[HSE06] cubic Sr₁₀Al₂ClF₂₅ in Fd3̄m, no. 227: calculated VBM–CBM gap = 8.30 eV
[HSE06] Sc2Pt2SnTe in P-4m2: calculated VBM–CBM gap = 0.55 eV